Simulation summary

H$_{4}$FePtO$_{4}$ (space group P2/m) | optB86b-vdW | magnetization M 0.23 Bohr magnetons per atom
Li$_{5}$In$_{3}$O$_{4}$ (space group Pm) | PBEsol | calculated E$_{gap}$ 0.18 eV